formula & theory & E(step foot) − E(terrace) [eV] \\
\hline
individual Bi adatom at the Au(111) B-step with triangular microfacets & r²SCAN+rVV10 & -0.548 \\